First-principles data

## α-cristobalite SiO2(101) with 4.9 single silanols per nm², band of the Si-O stretch of OH bonded to Hf and Si (one mode per cell) at the reacting site before the step O-HfCl3* + H2Se → O-HfCl2(SeH)* + HCl (earlier: HfCl4 binds at O-H and loses Cl as HCl), 1.6 nm² cell
r2SCAN+rVV10 results
⟨d⟩ of the stretching bonds: 1.675 Å
axial component of the bond's Cartesian interatomic force constant: 18.7 eV/Å²